LAK + Landauer transport gives W at the Σ7 (0001) twist grain boundary in hcp Ru (substituting for Ru, 2.26 solute atoms per nm²) (remark: the same calculation in r2SCAN missed its lab check on pure metals' clean boundaries; may not be converged) a segregation-induced change in GB specific resistance of 0.068 fΩ m², a RA of 0.701 fΩ m², a mean probability of electron backscattering at the interface of 54.3 % and a Landauer conductance per unit area of 0.7746 ×10¹⁵ S/m². PBEsol + Landauer transport gives Mn at the Σ7 (111) twist grain boundary in fcc Cu (Cu-site substitution, solute areal density 2.58 nm⁻²) (remark: the same calculation in r2SCAN missed its lab check on pure metals' clean boundaries; the solute changed the boundary's structure; the functionals differ widely on the added resistance; what a magnetic solute adds depends strongly on the functional; may not be converged) a segregation-induced change in GB specific resistance of 0.099 fΩ m², a RA of 0.205 fΩ m², a mean probability of electron backscattering at the interface of 18.6 % and a Landauer conductance per unit area of 0.9072 ×10¹⁵ S/m². LAK + Landauer transport gives Mg at the Σ3 (111) symmetric tilt boundary about [1-10] in bcc Mo (Mo-site substitution, solute areal density 2.91 nm⁻²) (remark: the same calculation in r2SCAN missed its lab check on pure metals' clean boundaries; the functionals differ widely on the added resistance; may not be converged) a segregation-induced change in GB specific resistance of 0.204 fΩ m², a RA of 1.01 fΩ m², a mean probability of electron backscattering at the interface of 54.0 % and a Landauer conductance per unit area of 0.5344 ×10¹⁵ S/m².